{"compound": "Ga-site Fe with added H close to the a-Al2O3/a-InGaZnO4 interface", "system": "2.3 angstroms inside the InGaZnO4 (amorphous) from interface 1", "method": "r2SCAN meta-GGA", "remark": "one site in one model; includes a wider rearrangement of the stack; not checked against measurements", "energy to release H to an interstitial site 4.7 Å into amorphous InGaZnO4, Fermi level at the VBM of amorphous InGaZnO4 [eV]": -0.13, "energy to release H to an interstitial site 4.7 Å into amorphous InGaZnO4, Fermi level at mid-gap of amorphous InGaZnO4 [eV]": 0.03, "binding energy (positive if bound) relative to interstitial H 4.7 Å into the amorphous InGaZnO4, Fermi level at the CBM of amorphous InGaZnO4 [eV]": 0.26}